Simulation summary

DFT (r2SCAN) gives a (100) slab of NaCrP₂S₆ (P2₁/c) a surface energy of 0.06 J/m².
DFT (r2SCAN) gives a (100) slab of calcium metaborate (CaB₂O₄) (P2₁/c) a surface energy of 0.98 J/m².
DFT (PBEsol) gives a (213̄1) slab of Nb₂V₃Ge (R3̄m) a surface energy of 2.61 J/m².
DFT (r2SCAN) predicts that a (101̄) slab of Sc₂NiCu (P2₁/m) (spin polarisation off) has a surface energy of 1.49 J/m².
DFT (PBEsol) predicts that the (101) surface of V8ReGe (P2/m) has a surface energy of 2.88 J/m².
DFT (r2SCAN) predicts that the (0001) surface of ZrTiVMn3 (P-3m1) has a surface energy of 2.32 J/m².
DFT (r2SCAN) gives a (112̄2) slab of ZrTi₃Mn₆Co₂ (P3m1) a surface energy of 2.06 J/m².
r2SCAN+rVV10 predicts that a (001) slab of Zn₃SnGe₂Sb₂Te₂ (I4̄m2) has a surface energy of 0.57 J/m².
DFT (r2SCAN) predicts that a (010) slab of rubidium fluoride (RbF) (Cmcm) has a surface energy of 0.25 J/m².
DFT (r2SCAN) predicts that a (101) slab of ScTi₄Co₃Pd₁₂ (P4mm) has a surface energy of 2.13 J/m².
DFT (r2SCAN) predicts that a (311) slab of Sc₄MgMn (F4̄3m) has a surface energy of 1.19 J/m².
DFT (r2SCAN) gives a (221) slab of Ta₆ReAu (Pm3̄) a surface energy of 2.96 J/m².